With RPBE on r²SCAN geometries, we obtain for vacancy-mediated Co diffusion in RuAl (Pm-3m, no. 221) (substitutional on the Al site, paired with an Al vacancy, chemical potentials limited by the elemental phases or spontaneous vacancy formation, competing compounds neglected) (remark: the same calculation in r2SCAN missed its lab check; an upper bound; the vacancy wasn't relaxed in its final electronic state; diffusion in real samples may be far faster) an activation energy of diffusion with equilibrium vacancies (Ru-rich) of 5.16 eV and an activation energy of diffusion with equilibrium vacancies (Al-rich) of 6.43 eV. Calculations on Ni migration by the vacancy mechanism in MoSi2 (I4/mmm) (on Mo's site, paired with a vacancy of Mo, rich limits set by the pure elements or spontaneous vacancies, ignoring other compounds) with RPBE on r²SCAN geometries (remark: the same calculation in r2SCAN missed its lab check; may not be converged with the cell's size; an upper bound; diffusion in real samples may be far faster) yield an activation energy of diffusion with equilibrium vacancies (Mo-rich) of 9.05 eV and an activation energy of diffusion with equilibrium vacancies (Si-rich) of 7.67 eV. With RPBE on r²SCAN geometries, we obtain for vacancy-mediated Au diffusion in TaSi2 (P6_222, no. 180) (substitutional on the Ta site, paired with a Ta vacancy, chemical potentials limited by the elemental phases or spontaneous vacancy formation, competing compounds neglected) (remark: the same calculation in r2SCAN missed its lab check; an upper bound; diffusion in real samples may be far faster) an activation energy of diffusion with equilibrium vacancies (Ta-rich) of 7.84 eV and an activation energy of diffusion with equilibrium vacancies (Si-rich) of 6.51 eV. With r²SCAN, we obtain for vacancy-mediated Ag diffusion in TiN (Fm-3m, no. 225) (substitutional on the Ti site, paired with a Ti vacancy, chemical potentials limited by the elemental phases or spontaneous vacancy formation, competing compounds neglected) (remark: this method missed its lab check; diffusion in real samples may be far faster) an activation energy of diffusion with equilibrium vacancies (Ti-rich) of 5.56 eV and an activation energy of diffusion with equilibrium vacancies (N-rich) of 3.34 eV.